First-principles data

## Ga$_4$C$_3$ [R-3m], neutral vacancy on the C sublattice (V$_\text{C}$) (4-fold site), C-rich limit, 28-atom supercell
PET-MAD-S 1.6 (machine-learned potential) results
formation energy: 0.57 eV

## Zr$_2$Ti$_2$NbN$_5$ [Immm], (010) slab, 6.6-Å-thick slab
GGA-PBEsol results
theoretical band gap: 0.00 eV